Within r²SCAN+rVV10, C₂₅H₂₀N₂O₈ (space group P1) is found to have an E_form of -0.18 eV per atom. Within r2SCAN, Sr₄GaBi (space group C2/c) is found to have an E_form of -0.61 eV per atom.